Calculations on a neutral V_Bi center (site 2 of 2) in Y5SbBi4 (space group Immm) (30 atoms per supercell) with HSE12 yield a density of states within about 0.4 eV of the Fermi energy of 0.156 states/eV per atom. Calculations on a neutral H_i center in ordered AlAs0.5Sb0.5 (space group R-3m) (28-atom cell, chemical potentials of the pure elements) with DFT-r2SCAN yield a formation energy E_f of 0.9 eV. Calculations on an I_Te center (5-fold site) in Na2PtTe2 (space group Cmc2_1) (sublattice concentration 1/12) with DFT-r2SCAN yield a ΔE_sub of 0.7 eV. Calculations on NbCo2Al3(110) surface (space group P4/mmm) (4.0 Å thick film) with DFT-r2SCAN yield an electron work function of 4.5 eV. Calculations on Zr5Te6 (space group P-3m1) with MS1 (remark: doubtful: it includes the strain energy of another functional's geometry) yield a formation energy per atom of -1.0 eV/atom. With DFT-r2SCAN, we obtain for Sr8BiSb3O2 (space group Amm2) a volumetric mass density of 4.978 g/cm3, an average distance from each atom to its closest neighbor of 2.886 Å, a lattice constant a of 7.055 Å, a lattice parameter b of 7.055 Å, a c-axis lattice parameter of 17.52 Å and an average distance between Bi and its 9 nearest neighbours of 3.538 Å. With DFT-r2SCAN, we obtain for a neutral O vacancy (4-fold site) in Sr2CrTaO6 (space group I4/m) (30-atom cell, from the pure elements) (remark: not the ground state) a formation energy E_f of 6.2 eV. With DFT-PBEsol, we obtain for the (100) surface of Nb3Al8 (space group C2/m) (4.6 Å film) a surface energy γ of 2.0 J/m^2. With DFT-r2SCAN, we obtain for a neutral V_Al center in YbCuAl2 (space group C2/m) (36-atom cell, chemical potentials of the pure elements) (remark: doubtful: it includes the strain energy of another functional's geometry) a formation energy E_f of 1.5 eV. With PET-OMAD-S (machine-learned potential), we obtain for YGeS(101) surface (space group P4/nmm) (10.3 Å thick film) a surface energy γ of 1.1 J/m^2. Calculations on ordered In0.25Ga0.75P0.75As0.25 (space group R3m) with DFT-PBEsol yield a formation energy per atom of -0.3 eV/atom. Calculations on a neutral Cu_i center in BaNb2O6 (space group C2/m) (27-atom cell, chemical potentials of the pure elements) with MACE-MPA-0 (machine-learned potential) yield a formation energy E_f of 2.1 eV. With rVV10, we obtain for a free-standing 2D crystal of NbNi2Te2Se (space group P2_1/m) (2-layer) an electron work function of 4.8 eV. Calculations on TaCo2Ga(110) surface (space group Fm-3m) (6.2 Å thick film) with DFT-PBEsol yield an average distance from each atom to its closest neighbor of 2.464 Å, a film thickness t from the outermost nuclear positions of 4.400 Å and a min. internuclear distance of 2.420 Å. With PET-OMAD-S (machine-learned potential), we obtain for InAu (space group Pm-3m) a V/N of 20 Å³/atom. Calculations on a Co_Ni center in Hf2ZrNi4Sb4 (space group I-42m) (sublattice concentration 1/16) with DFT-PBEsol (remark: doubtful: the moment doesn't fit the electron count, so bands are partly filled on this k-mesh) yield a total spin magnetic moment of the cell of 0.553 μ_B and a largest atomic spin magnetic moment of 0.313 μ_B. Calculations on a neutral Cu_i center in Ba2SrReO6 (space group C2/m) (30 atoms per supercell) with DFT-PBEsol (remark: doubtful: a missing or small moment may come from starting with too little spin, or none) yield a spin polarisation near the Fermi level of 10.08 %. Calculations on Au2ZnGeS4 (space group Pmn2_1) with DFT-PBEsol yield a theoretical bandgap energy of 0.7 eV. With SOGGA, we obtain for Li2SrGeS4(100) surface (space group I-42m) (6.5 Å thick film) an E_vac − E_VBM of 6.5 eV. With DFT-HSE06, we obtain for a neutral Ge-on-Mn antisite (next to 3 Al, 2 Ge and 7 Mn) in Mn4AlGe (space group Pmc21) (24-atom cell) a density of states within about 0.4 eV of the Fermi energy of 0.405 states/eV per atom, a spin polarisation near the Fermi level of -33.22 %, a total spin magnetic moment of the cell of 54.44 μ_B and a largest atomic spin magnetic moment of 3.941 μ_B. With SevenNet-l3i5 (machine-learned potential), we obtain for a neutral Sr vacancy in Sr2Au4AlSn3 (space group P-4m2) (30-atom cell, from the pure elements) a formation energy E_f of 2.6 eV. With SCAN0, we obtain for Ba4As2S (space group Fd-3m) a theoretical bandgap energy of 2.2 eV. With DFT-r2SCAN, we obtain for YIrPtSi2(100) surface (space group P4/nmm) (4.1 Å thick film) a surface energy γ of 1.8 J/m^2. Calculations on CoPdNi2 (space group P3m1) with EAM (force field) yield a GH of 55.53 GPa, a modulus of elasticity (Hill average) of 148.5 GPa, an elastic stiffness coefficient c11 of 244.9 GPa, an elastic stiffness coefficient c12 of 134.3 GPa, an elastic stiffness coefficient c13 of 91.99 GPa and an elastic stiffness coefficient c33 of 245.4 GPa. With HSE06+BSE, we obtain for normal spinel Mg2SnO4 an index of refraction at 589 nm (excitons included) of 1.950. With DFT-r2SCAN, we obtain for MgLaRhGe2 (space group I-4m2) a V/N of 20 Å³/atom. Calculations on Pt6Cu5As (space group Immm) with DFT-PBEsol yield a V/N of 14 Å³/atom. With HSE12, we obtain for Sc2BiO2(101) surface (space group I4/mmm) (3.5 Å thick film) a theoretical bandgap energy of 0.0 eV. With DFT-HSE06, we obtain for ordered KSn2Se0.5S3.5 (space group P1) a V/N of 31 Å³/atom. With MACE-MPA-0 (machine-learned potential), we obtain for a Rh_Cu center in SrCu2O2 (space group I4_1/amd) (sublattice concentration 1/12) a ΔE_sub of 1.1 eV. Calculations on HfMn6Sn6 (space group P6/mmm) with PBEsol+DMFT yield a largest paramagnetic-state d-shell local moment at long times of 2.324 μ_B and a maximum instantaneous local moment of a d shell of 2.852 μ_B. With DFT-r2SCAN, we obtain for Sr2NbSbO7 (space group Cm) (remark: doubtful) a harmonic mean of the directional hole effective masses of 1.627 m_e.